Simulation summary

Cu5AgNi2 (C2/m), uniaxial strain ∥ [001]: +1% / r2SCAN / volume: 12.0 A^3/atom